crystal, symmetry, theory, volume [A^3/atom]
perovskite NiKF3, "Pm-3m, no. 221", "r2SCAN+U, at 300 K with vibrations", 13.2